First-principles data

formula & space group & system & theory & remark & result & measured \\
\hline
Ca2PdH4 & I4/mmm & neutral Cu interstitial, 35-atom cell, from the pure elements & HSE06 & doubtful: it includes the strain energy of another functional's geometry & formation energy 1.31 eV & - \\
hexagonal Hf$_6$MnP$_2$ & P-62m & - & PBEsol+DMFT & - & theoretical band gap 0.00 eV & - \\
rhombohedral ZnInAsTe(11-20) & R3m & 6.4 Å film & LDA & doubtful: it includes the strain energy of another functional's geometry & surface energy 0.61 J/m2 & - \\
orthorhombic YScIr(010) & Pnma & 12.7 Å film & PBEsol & - & work function 3.28 eV & - \\
SnGe4O9 & C2 & - & HSE06 & - & theoretical widest gap near the Fermi level 4.631 eV; theoretical gap between filled and empty levels 4.631 eV & - \\
Ag$_2$HfCl$_6$ & - & nanosheet & PBEsol & - & ionization potential 6.67 eV & - \\
MgZn2O3 & Pm & neutral O vacancy (site 2 of 6), 24-atom cell, from the pure elements & MACE-MPA-0+D3(BJ) (machine-learned potential) & - & formation energy 4.82 eV & - \\
trigonal Rb$_2$LiAlF$_6$ & P-3m1 & - & PBEsol & - & volume 14.7 Å³/atom & - \\
hexagonal TiCo$_6$Sn$_6$ & P6/mmm & - & PBEsol & - & lattice constant a 5.230 Å; lattice constant c 8.392 Å; density 9.302 g/cm³; mean distance to the nearest neighbour 2.603 Å; shortest distance between two atoms 2.566 Å & - \\
β-Lu$_2$Si$_2$O$_7$ & - & Bi$_{Si}$, 1 in 8 & HSE06 & - & lattice constant a 6.796 Å; lattice constant b 8.973 Å; lattice constant c 4.807 Å; mean distance from the doped site to its 4 nearest neighbours 2.049 Å; change in volume per atom 2.881 % & - \\
orthorhombic Ti$_2$CoNiSi$_2$(010) & Pmc2$_1$ & 13.8 Å film & HISS & - & work function 3.62 eV & - \\
Ta3NbMn2 & - & (110) film, about 9 Å thick ({110} on the underlying cubic axes) & PBEsol & - & lattice constant a 4.360 Å; lattice constant b 9.556 Å; mean distance to the nearest neighbour 2.568 Å; height between the outermost atoms 6.770 Å & - \\
monoclinic GePTe$_3$ & P2$_1$/m & - & r2SCAN+rVV10 & - & volume 26.8 Å³/atom & - \\
monoclinic SrCa$_2$Pt$_8$Pd & C2/m & V$_{Pt}$ (q = 0) (7-fold site), 36-atom cell & PBEsol & - & density of states within about 0.4 eV of the Fermi level 0.606 states/eV per atom & - \\
monoclinic MgGeP$_2$O$_8$ & C2/m & Mg$_{Ge}$ (q = 0), 48-atom cell, from the pure elements & r2SCAN & - & formation energy 0.59 eV & - \\
hexagonal K$_2$NaBi(10-10) & P6$_3$/mmc & 14.8 Å film & MS0 & doubtful: it includes the strain energy of another functional's geometry & surface energy 0.49 J/m2 & - \\
Ni3PdCu8Si4 & Immm & - & r2SCAN & - & density 8.133 g/cm³; mean distance to the nearest neighbour 2.414 Å; lattice constant a 4.920 Å; lattice constant b 7.620 Å; lattice constant c 9.839 Å; mean distance from Ni to its 12 nearest neighbours 2.525 Å & - \\
orthorhombic Pt$_5$Cu$_6$Zn & Immm & - & PBEsol & doubtful: the average over energy may be far from the value at the Fermi level itself, and can even change the other way & density of states within about 0.4 eV of the Fermi level 0.648 states/eV per atom & - \\
trigonal Th$_2$NAsO & P3m1 & V$_{N}$ (q = 0), 30-atom cell & r2SCAN & - & mean outward shift of the defect site's first shell of neighbours 0.115 Å; largest shift of a host atom 0.130 Å & - \\
Hf2NiAsP & P63/mmc & (10-10) surface, 13.0 Å film & HSE06 & - & density of states within about 0.2 eV of the Fermi level 0.240 states/eV per atom & - \\
orthorhombic SrBiAs(001) & Cmcm & 6.5 Å film & optB88-vdW & doubtful: it includes the strain energy of another functional's geometry & surface energy 0.62 J/m2 & - \\
Co8Ga & I4/mmm & - & HSE06 & doubtful: it includes the strain energy of another functional's geometry & formation energy -0.12 eV/atom & - \\
Sc2TeSe & P63/mmc & - & r2SCAN & - & lattice constant a 3.959 Å; lattice constant c 13.31 Å & - \\
monoclinic MoGe$_2$O$_6$(001) & C2/c & 10.6 Å film & HSE06 & - & largest spin moment on one atom 0.531 μB & - \\
monoclinic MnPSe$_4$ & C2/m & nanosheet, 1 layer & PBEsol+DMFT & - & largest lasting moment of a d shell in the paramagnet 2.656 μB; largest instantaneous moment of a d shell 3.002 μB & - \\
chalcopyrite ZnSiN$_2$ & - & - & PBEsol & - & theoretical widest gap near the Fermi level 3.245 eV; theoretical gap between filled and empty levels 3.245 eV & - \\
Ru5CuAl6 & C2/m & Si substituting for Al (next to 6 Al, 2 Cu and 6 Ru), 1 in 12 & HSE06 & - & substitution energy -0.47 eV & - \\
monoclinic Pd$_7$InSb$_2$As$_2$ & C2/m & As$_{Pd}$ (q = 0) (12-fold site), 48-atom cell & r2SCAN & - & density of states within about 0.4 eV of the Fermi level 0.335 states/eV per atom & - \\
hexagonal Ca$_3$Pd$_2$In$_3$Ge(10-10) & P-62m & 13.1 Å film & vdW-DF-cx & - & work function 2.60 eV & - \\
Pd4SeS7 & P3m1 & - & rVV10 & - & density of states within about 0.4 eV of the Fermi level 0.365 states/eV per atom; energy of mixing from PdSe2 and PdS2 in the P-3m1 structure 1.821 meV/atom & - \\
KBa3Nb4O12 & P4/mmm & Cl substituting for O (site 3 of 3), 1 in 24 & WC & - & density of states within about 0.4 eV of the Fermi level 0.247 states/eV per atom & - \\
chalcopyrite CdSnAs$_2$ & - & Rh$_{Sn}$, 1 in 8 & HSE06 & - & theoretical widest gap near the Fermi level 0.449 eV; theoretical gap between filled and empty levels 0.000 eV & undoped CdSnAs2 (chalcopyrite, I-42d): band gap 0.26 eV (298 K) \\